Crystal; Symmetry; System; Method; Remark; Result
rocksaline MgWN2; -; -; r²SCAN; -; cell volume per atom 10 A^3/atom
Cd5 Mg2 S7; R3m; -; PET-OMat-S+D3(BJ) (machine-learned potential); -; cell volume per atom 24 A^3/atom
C1 Sc2; P-3m1; -2.25% equibiaxial strain in (0001), other strain components zero; r2SCAN+rVV10; -; calculated E_g 0.0 eV
C1 Cu1 N1 O1; P63mc; -; GGA-PBEsol; -; cell volume per atom 12 A^3/atom
ScIrPdB2; I-4m2; -; r2SCAN+rVV10; -; ΔE_f -0.6 eV per atom
Ge2 Li2 Se3; C2/m; -; DFT-LDA; -; cell volume per atom 22 A^3/atom
Br2 Cs2 F4 Hf1; C2/m; +3% equibiaxial strain in (001), other strain components zero; HSE; -; calculated E_g (direct) 6.208 eV
RuIr; P-3m1; -3% biaxial strain in the (0001) plane; r²SCAN; doubtful: the average over energy may be far from the value at the Fermi level itself, and can even change the other way; mean density of states in a window of roughly ±0.2 eV centred on E_F 0.852 states/eV per atom